iridium adatom on Ir(211) with preadsorbed boron at an areal density of 16.4 B atoms/nm², 1.09 nm² cell | rev-vdW-DF2 (remark: the surface itself rearranges; an adsorbed state may be short-lived) | shortest bond from adsorbate Ir to surface B: 2.04 Å | shortest bond from adsorbate Ir to surface Ir: 2.69 Å